DFT results

| crystal | space group | system | theory | remark | result |
|---|---|---|---|---|---|
| Be2RuPt | P4/mmm, #123 | +3.6% shear strain between [100] and [001] | r²SCAN+rVV10 | - | density of states within about 0.2 eV of the Fermi level 0.571 states/eV per atom; mean Fermi velocity 5.156 10⁵ m/s |
| Sr2SbPO6 | Fm-3m, #225 | - | GGA-PBE | doubtful | hole mass (harmonic mean over directions) 0.852 m_e |
| Cs2FBr | P4/mmm | on the lattice of Tl2FBr | WC | - | theoretical smallest direct gap 4.083 eV |
| KAgO | I4/mmm, #139 | - | RPBE | doubtful: it includes the strain energy of another functional's geometry | formation energy -0.7 eV per atom |